Formula  Case  Functional  Remark  Core-level C 1s binding-energy shift (relative to C bonded to 3 H and C in gaseous Sb(OEt)3) [eV]
α-cristobalite SiO2(101) with 4.9 single silanols per nm²  C atom (in C8H23OSb2Si2; bonded to 3 H and C) of the adsorbed product of the step O-Sb(OEt)2* + Sb(SiMe3)3 → O-Sb(OEt)(Sb(SiMe3)2)* + SiMe3(OEt) (earlier: Sb(OEt)3 binds at O-H and loses OEt as EtOH), coverage 0.61 per nm²  HSE06 ΔSCF on r2SCAN+rVV10 geometries  not checked against measurements; the product may have lower forms; less sure, as electrons probably drifted into a level that the hole pulls down  -0.17